Computed values

## hexagonal TaPbS₂ in No. 194, ε_biax = -2.4% in the (0001) plane, all other strains zero
PET-MAD-S 1.6 (machine-learned potential) results
strain energy: 15.48 meV/atom
mean in-plane stress σ∥ (positive = tensile): -4.893 GPa

## orthorhombic ordered Ga₀.₇₅Al₀.₂₅Sb in No. 38, +1% axial strain in the [010] direction
DFT-LDA results
strain energy: 0.686 meV/atom
uniaxial stress (tension positive): 0.819 GPa

## K2Zn6O7 in P42/mnm, -1.6% biaxial strain in the (001) plane
GGA-PBEsol results
strain energy: 3.245 meV/atom
mean in-plane stress σ∥ (positive = tensile): -2.319 GPa

## WTe₂, atomically thin sheet, +3% uniaxial strain along the shortest lattice vector
PET-OMAD-S (machine-learned potential) results
strain energy: 8.548 meV/atom
in-plane uniaxial stress (+ tensile, − compressive): 2.495 N/m

## trigonal ordered In₀.₂₅Ga₀.₆₂₅Al₀.₁₂₅N in No. 156, +0.8% (0001) biaxial strain
PET-OMAD-S (machine-learned potential) results
strain energy: 1.641 meV/atom
mean in-plane stress σ∥ (positive = tensile): 2.650 GPa

## tetragonal Ru₈CuAl₇ in No. 139, +0.5% (001) biaxial strain
PET-OMat-S (machine-learned potential) results
strain energy: 0.562 meV/atom
mean in-plane stress σ∥ (positive = tensile): 1.321 GPa

## tetragonal Ti₂CN in No. 123, +1.6% axial strain in the [100] direction
GFN1-xTB (tight binding) results
strain energy: 2.470 meV/atom
uniaxial stress (tension positive): 4.955 GPa

## KLaCd2O4 in P4/mmm, -0.5% uniaxial strain along [100]
SevenNet-0 (machine-learned potential) results
strain energy: 0.124 meV/atom
uniaxial stress (tension positive): -0.473 GPa

## TaMo2CN2 in Cm, +1.6% biaxial strain in the (100) plane, other dimensions held
PET-OMat-S (machine-learned potential) results
strain energy: 13.00 meV/atom
mean in-plane stress σ∥ (positive = tensile): 11.90 GPa

## CoNiSi4 in P4/mmm, +3% biaxial strain in the (001) plane
GFN1-xTB (tight binding) results
strain energy: 10.53 meV/atom
mean in-plane stress σ∥ (positive = tensile): 4.069 GPa

## Cs2ClBr in C2/m, -0.8% biaxial strain in the (001) plane
GGA-PBE results
strain energy: 0.468 meV/atom
mean in-plane stress σ∥ (positive = tensile): -0.164 GPa

## CaB6 in Pm-3m, -1.5% uniaxial strain along [001]
AM05 results
strain energy: 4.011 meV/atom
uniaxial stress (tension positive): -6.951 GPa